Within HSE06, a silicon dopant on an aluminum site neighboring a lithium dopant on an aluminum site in 2H-aluminum nitride (ground-state configuration in each charge state) (remark: not checked against measurements) is found to have a lowest principal value of the force dipole tensor at defect charge q = 0 (positive when it dilates the crystal) of -3.6 eV, an intermediate eigenvalue of the elastic dipole tensor in charge state 0 (positive for lattice expansion) of 0.3 eV and a maximum eigenvalue of the elastic dipole tensor P_ij for q = 0 (positive = expansive) of 2.1 eV.

Within r2SCAN + one-dimensional multiphonon theory with HSE06 coupling, a carbon dopant on an aluminum site in alpha-alumina in R-3c (total spin moment of 0 μB in the -1 charge state and 1 μB in the -2 charge state, with a metastable structure in the -1 charge state) (remark: it has rearranged away from the named sites; one charge is never the lowest (negative U); one vibration describes it poorly; other routes probably dominate; such values missed their lab check badly, and real capture can be far faster) is found to have a direct multiphonon-emission cross section for valence-band hole capture at 300 K, q = -2 of 5.1e-23 cm².

Within r2SCAN+rVV10, polar o-HfO2 co-doped on the cation sublattice with Sr (6.25%) and Nb (12.5%) (cell and ions relaxed to zero stress, single Hf26Nb4Sr2O64 SQS cell) (remark: not checked against measurements) is found to have a Hill bulk modulus, B_H of 203 GPa and a shear modulus (Voigt–Reuss–Hill average) of 103 GPa.

an O vacancy with added 2 H near the interface of La-doped HfO2/SiO2 on Si(001) (0.2 Å into the amorphous HfO2 from interface 2, the first interface of SiO2 with HfO2) was studied in HISS (remark: one site in one model; one charge is only metastable; the same calculation in HSE06 missed its lab check), where its thermodynamic transition level ε(+2/+1) relative to the Si valence band maximum equals 2.40 eV.

a 6-layer WS2 stack with AbA CaC AbA BcB AbA BcB stacking (atomic planes listed from the bottom, A/B/C for anions and a/b/c for cations) was studied in r2SCAN+rVV10, where its distance between neighboring atomic planes at the interface of layers 1 and 2 from the bottom equals 3.133 Å, its distance between neighboring atomic planes at the interface of layers 2 and 3 from the bottom equals 3.121 Å, its distance between neighboring atomic planes at the interface of layers 3 and 4 from the bottom equals 3.119 Å, its distance between neighboring atomic planes at the interface of layers 4 and 5 from the bottom equals 3.121 Å and its distance between neighboring atomic planes at the interface of layers 5 and 6 from the bottom equals 3.132 Å.

Zn at the coincidence boundary between Mo (110) and TiN (001) (0.84 nm² of interface per solute atom, surface cell ratio 12:10, relative rotation 26.2°, residual TiN strain -1.9% / -4.1%) was studied in RPBE (remark: the same calculation in r2SCAN missed its lab check; an idealized interface, with no sites tried inside the TiN; the fracture surfaces are metastable), where its solute-induced change in the work of separation per solute atom in the Rice-Wang model, solute on the Mo side after fracture (negative = embrittling) equals -1.64 eV.

(0001)-oriented wurtzite Ga0.67Sc0.33N between short-circuited zirconium-terminated ZrN(111) electrodes (film thickness 8 cation layers, ordered zigzag chains of the minor cation, B1-ZrN constrained to the film's in-plane lattice, one domain) was studied in r2SCAN+rVV10 (remark: not checked against measurements; an interface reacted; carriers spilled into the film in r2SCAN+rVV10, so barriers and fields reflect a pinned band edge, not the interface), where its polarisation perpendicular to the film for its central atomic structure at E = 0, relative to the h-BN-like layered phase equals 121.9 μC/cm2 and its electric flux density at the center of the film equals 126.3 μC/cm2.

Within rev-vdW-DF2, the reaction CH3CHCH* → CH2CHCH* + H* on Ni/Si-terminated NiSi(010) (axes b < a < c) is found to have a breaking C-H bond distance at the TS of 1.51 Å, a magnitude of the imaginary vibrational wavenumber at the saddle point, slab kept rigid of 881 cm^-1, a q_Bader(ads) at the TS of -1.28 e and a ZPVE correction to the forward barrier height of -0.12 eV.

A vacant tantalum site neighboring a zirconium dopant on a tantalum site in B1 tantalum carbide (ground-state configuration along the migration path) was studied in r2SCAN (remark: a rival form or path lies close; not checked against measurements), where its trace of the relaxation volume tensor equals 0.8 Å³.

In–P bond cleavage in InCl2(H2O)-PH2 (a cluster model of InP) by HF in aqueous solution (3 additional explicit water molecules, 1 M etchant, pathway in which the metal first binds the incoming group) was studied in PBE0-D3(BJ)/SMD//B3LYP-D4 (remark: this method missed its lab check; includes the metal's uptake of water; the metal may hold too few waters), where its relative Gibbs free energy of transition state 1 (H transfer, 25 °C, separated reactants = 0) equals 62.8 kJ mol⁻¹ and its ΔG_INT1 vs. separate reactants (bond unbroken, no new ligand other than H2O on the metal, 25 °C) equals 18.8 kJ mol⁻¹.

Within binary-encounter-Bethe (BEB) theory on G0W0 levels//ωB97X-D3(BJ), gaseous Au(OH) (name: hydroxogold) (remark: not checked against measurements) is found to have a maximum total EI cross section of 9.12 Å² and an electron energy at which the ionization cross section peaks of 81 eV.

Within RPBE, adsorbed H2O2 on bare Al(111) (coverage 0.91 per nm², reacted: split into OH2 (on Al) and O (on Al), 1 O-O and 1 O-H bonds opened and 1 O-H bond formed) (remark: the same calculation in r2SCAN+rVV10 missed its lab check) is found to have an E_ads for reactive adsorption from the gas phase (negative if exothermic) of -5.32 eV.